compound	case	method	remark	stable charge with the Fermi level at the VBM of GaN [e]	stable charge with the Fermi level at the CBM of GaN [e]
O vacancy plus H close to the interface between SiO2 and a polar face of GaN	SiO2/GaN interface #1 (Ga-polar, (0001)), 1.2 Å on the amorphous SiO2 side	TASK	one site in one model; shallow levels aren't counted; the passivant doesn't stay bonded at the defect; includes a wider rearrangement of the stack	3	-1
substitutional Zn on the Ga site near the interface of Al2O3 on GaN(0001)	3.4 Å deep in GaN, interface 1, Ga-face (0001) GaN/Al2O3	r2SCAN	one site in one model; shallow levels aren't counted	0.00	-1
Ga vacancy (V_Ga) near the heterojunction of pseudomorphic Al0.5Ga0.5N with GaN(0001)	4.2 Å inside GaN from its N-polar (000-1) interface with Al0.5Ga0.5N (interface 2), bonded to 4 N	HISS	one site in one model; shallow levels aren't counted; the defect moves or rebonds away from this site; a broken-symmetry spin state	4	-3
Ga at the Si site near the Si3N4-on-GaN polar-face interfaces	Ga-face (0001) GaN/a-Si3N4 interface 1, site 2.6 Å into the Si3N4, bonded to 4 N	HSE06	one site in one model; shallow levels aren't counted; the defect moves or rebonds away from this site	0.00	-1